Formula, System, Theory, Remark, Result
the aqueous cleavage of the Si-N bond of Si(CH3)2(NH2)-NHSiH3 (a cluster model of SiCN) by water (helped by NH3), "3 further explicit waters, etchant at 1 mol/L, associative path", ωB97M-V/C-PCM//B3LYP-D4, this method missed its lab check; ωB97M-V's Si-N barriers are far below those from measured etch rates, Gibbs free energy barrier at 25 °C (largest rise from the reactants or any preceding minimum) 102.4 kJ mol⁻¹; log10(k_Eyring/s⁻¹) per bond at 25 °C with 1 mol/L etchant -5.1
reaction of HCl with GeH2(OH)–SeGeH3 (model compound for GeSe) that cleaves the Ge–Se linkage in aqueous solution, "3 extra explicit H2O, [preassociated etchant] = 1 M, associative mechanism", PBE0-D3(BJ)/SMD//B3LYP-D4, this method missed its lab check, "Gibbs free energy barrier at 25 °C (largest rise from the reactants or any preceding minimum) 55.8 kJ mol⁻¹; log₁₀(k_TST/s⁻¹) per bond (25 °C, [preassociated etchant] = 1 M) 3.0"
the aqueous oxidation of the Si-H bond of Si(SiH3)2(OH)-H (a cluster model of silicon) by H2O2 with NH3, "3 further explicit waters, etchant at 1 mol/L, its parts already together, an alternative to the lowest path found, one-step oxidation", PBE0-D3(BJ)/SMD//B3LYP-D4, this method missed its lab check, Gibbs free energy barrier at 25 °C (largest rise from the reactants or any preceding minimum) 84.5 kJ mol⁻¹
aqueous cleavage of the Si-O bond of Si(OH)F2-OH by F⁻ with NH4⁺, "3 extra explicit H2O, [preassociated etchant] = 1 M, associative mechanism", LC-ωPBE-D3(BJ)/SMD//B3LYP-D4, this method missed its lab check, "Gibbs free energy barrier at 25 °C (largest rise from the reactants or any preceding minimum) 53.5 kJ mol⁻¹; log₁₀(k_TST/s⁻¹) per bond (25 °C, [preassociated etchant] = 1 M) 3.4"
reaction of H3PO4 with Si(OSiH3)(OH)2–OSiH3 (model compound for SiO2) that cleaves the Si–O linkage in aqueous solution, "1 M etchant, no further explicit water, associative pathway, an alternative to the lowest one found", ωB97M-V/SMD//B3LYP-D4, this method missed its lab check, Gibbs free energy barrier at 25 °C (largest rise from the reactants or any preceding minimum) 82.0 kJ mol⁻¹
acid hydrolysis of the Ta–O bond in the Ta2O5 cluster model TaO(OH)2-OTaO(OH)2 by aqueous H3O⁺, "4 additional explicit water molecules, 1 M etchant, hydrolysis", ωB97M-V/SMD//B3LYP-D4, "this method missed its lab check; the metal has fewer neighbors than in many solids, so may react far more easily than its film; the metal may hold too few waters; ωB97M-V's barriers on metals are below measured ones; forms with a further bridge, which can be much lower, were left out", Gibbs free energy barrier at 25 °C (largest rise from the reactants or any preceding minimum) 64.5 kJ mol⁻¹; log10(k_Eyring/s⁻¹) per bond at 25 °C with 1 mol/L etchant 1.5
"the aqueous oxidation of the Si-Si bond of Si(OH)F-Si on an edge of a ten-atom cage cut from silicon and capped with H, as on a (100) face (a cluster model of silicon) by H2SO5", "3 further explicit waters, etchant at 1 mol/L, its parts already together, multistep oxidation", r2SCAN-D4/SMD//B3LYP-D4, this method missed its lab check; a lower path may exist, "Gibbs free energy barrier at 25 °C (largest rise from the reactants or any preceding minimum) 54.7 kJ mol⁻¹; log₁₀(k_TST/s⁻¹) per bond (25 °C, [preassociated etchant] = 1 M) 3.2"
"corner-site SiF-Si bond of a Si10 cluster model of H-terminated Si(111), oxidized in water by ClO⁻", "+3 explicit H2O, 1 M etchant, 1-step oxidation, alternative to the lowest route found", r2SCAN-D4/SMD//B3LYP-D4, "this method missed its lab check; rough, as a constrained structure stands in for a saddle; only the oxidant's O transfer was searched, and its Cl transfer may be much faster", Gibbs free energy barrier at 25 °C (largest rise from the reactants or any preceding minimum) 45.0 kJ mol⁻¹
oxidation of the Si–Si bond in the silicon cluster model SiF3-SiH(SiH3)2 by HO2⁻ in aqueous solution, "stepwise oxidative pathway, 1 M etchant, 3 added explicit waters", ωB97M-V/C-PCM//B3LYP-D4, "this method missed its lab check; another path, with a much lower barrier, may be taken instead", Gibbs free energy barrier at 25 °C (largest rise from the reactants or any preceding minimum) 44.9 kJ mol⁻¹; log10(k_Eyring/s⁻¹) per bond at 25 °C with 1 mol/L etchant 4.9
the aqueous oxidation of the Si-H bond of Si(SiH3)3-H (a cluster model of silicon) by H2O2, "1 further explicit water, etchant at 1 mol/L, an alternative to the lowest path found, one-step oxidation", LC-ωPBE-D3(BJ)/SMD//B3LYP-D4, "this method missed its lab check; a closed shell was kept, though an open one is lower", Gibbs free energy barrier at 25 °C (largest rise from the reactants or any preceding minimum) 210.0 kJ mol⁻¹
the aqueous cleavage of the Si-O bond of Si(CH3)2-O in the ring Si(CH3)2O(SiH2O) (a cluster model of a low-k organosilicate) by HF, "3 further explicit waters, etchant at 1 mol/L, associative path", r2SCAN-D4/SMD//B3LYP-D4, this method missed its lab check; a structure keeps a stray imaginary mode, Gibbs free energy barrier at 25 °C (largest rise from the reactants or any preceding minimum) 32.6 kJ mol⁻¹; log10(k_Eyring/s⁻¹) per bond at 25 °C with 1 mol/L etchant 7.1
Ge–Si bond cleavage in Ge(OH)3-SiH3 (a cluster model of SiGe) by NH2O⁻ in aqueous solution, "3 extra explicit H2O, [etchant] = 1 M, associative pathway", ωB97M-V/SMD//B3LYP-D4, "this method missed its lab check; B3LYP-D4 and ωB97M-V disagree, so the saddle may be misplaced; ωB97M-V's barriers for Ge and SiGe are far above those from measured etch rates", Gibbs free energy barrier at 25 °C (largest rise from the reactants or any preceding minimum) 99.4 kJ mol⁻¹; log10(k_Eyring/s⁻¹) per bond at 25 °C with 1 mol/L etchant -4.6; log10 of the dilute-limit bimolecular TST rate constant per bond in M⁻¹ s⁻¹ at 25 °C -2.4